DFT results

Co1 Rh1 Ru6 (space group No. 200) / r²SCAN / formation energy: 0.40 eV/atom
Mg4Pd3Cd (space group R-3m) / LAK (remark: doubtful: it includes the strain energy of another functional's geometry) / formation energy: -0.48 eV/atom
Ba3 Sn1 Te4 (space group No. 25) / HSE06 / calculated band-gap energy: 1.48 eV
K1 Li1 Sb1 Tl1 (space group No. 160) / PBEsol+D3(BJ) / G_VRH: 11.12 GPa / Hill Young's modulus EH: 28.63 GPa / C11: 45.53 GPa / C12: 19.02 GPa / C13: 16.60 GPa / C33: 22.23 GPa
Cr1 Te4 Ti2 (space group No. 12), spins up-up-down / BEEF-vdW / net magnetization: 0.19 μ_B/atom
cobalt(II) iodide, two-dimensional structure / r²SCAN / net magnetization: 1.00 μ_B/atom
InGa6P4Sb3 (space group Cm), +0.5% uniaxial strain along [010] / r²SCAN / cell parameter a: 13.65 Å / unit-cell parameter b: 4.111 Å / c: 12.23 Å / ρ: 4.970 g/cm³ / average nearest-neighbour interatomic distance: 2.437 Å / shortest center-to-vertex distance in the P coordination polyhedron: 2.351 Å
In4 Ir1 Lu5 (space group No. 123) / PBEsol / density of states within about 0.2 eV of the Fermi energy: 0.660 states/eV per atom
Ca3 F2 Sn1 (space group No. 63), at 1 GPa / evGW0@r²SCAN / onset energy of strong light absorption (abs. coeff. 10/μm): 2.374 eV / reflectance (589 nm): 33.61 % / n(589 nm): 3.759 / Im(ñ) at 589 nm: 0.015 / n(193 nm): 1.072 / Im(ñ) at 193 nm: 1.418
Al6 La1 Mn2 Y1 (space group No. 225) / MACE-MPA-0 (machine-learned potential) / longitudinal wave speed cL in a polycrystal: 6.137 km s⁻¹ / aggregate shear-wave velocity VS: 3.546 km s⁻¹ / Debye temperature from elastic constants: 438.2 K
Co1 H5 Sr2 (space group No. 107) / HSE06 / calculated minimum vertical band gap: 1.069 eV
In2Sc3N5 (space group R3m) / r²SCAN / ρ: 4.816 g/cm³ / average nearest-neighbour interatomic distance: 2.121 Å / cell parameter a: 3.494 Å / c: 42.51 Å / avg. NN distance at the Sc site (4 neighbors): 2.120 Å